Compound  Symmetry  Case  Method  Remark  Result
C  Fd-3m  Zr on C's site, charge +1, spin 1/2, about Cs symmetry, nucleus: C with 4 C at 1.49 to 1.58 Å and 1 Zr at 2.54 Å, 1.49 Å from the atom with the most spin, mean of 2 alike  r2SCAN on HSE06 geometries  -  spin density integrated over the atom's Voronoi cell 0.015 electrons
α-alumina  R3̄c, rhombohedral  Ga_Al–La_Al pair, net charge -2 e  DFT-r2SCAN  such values missed their lab check, which had only other elements  initial-state shift in Al 2p core-electron binding energy (ΔCEBE) from its perfect-crystal value, for a single atom 2.5 Å from the defect center -1.05 eV; initial-state shift in Al 2p core-electron binding energy (ΔCEBE) from its perfect-crystal value, for a single atom 4.1 Å from the defect center -0.96 eV
baddeleyite (zirconia)  -  Cl_O–Nb_Zr pair, charge -1, spin 1/2, on the O site with 3 Zr at a mean 2.09 Å, about C1 symmetry, nucleus: Zr with 6 O at 2.03 to 2.26 Å and 1 Cl at 2.61 Å, 3.62 Å from the atom with the most spin  PBEsol on HSE06 geometries  hardly checked against measurements for such a metal; the isotropic part is numerically unsure by about 3 MHz; the isotropic part lacks core polarization  ⁹¹Zr isotropic hyperfine coupling constant -14.5 MHz
gaseous RhOCl  -  name: chlorooxorhodium  binary-encounter-Bethe (BEB) theory on G0W0 levels//ωB97X-D3(BJ)  not checked against measurements  Maxwell-averaged electron ionisation rate coefficient ⟨σv⟩ at Te = 2 eV 2.5e-16 m³/s; Maxwell-averaged electron ionisation rate coefficient ⟨σv⟩ at Te = 3 eV 2.1e-15 m³/s; Maxwell-averaged electron ionisation rate coefficient ⟨σv⟩ at Te = 5 eV 1.4e-14 m³/s; Maxwell-averaged electron ionisation rate coefficient ⟨σv⟩ at Te = 10 eV 7.3e-14 m³/s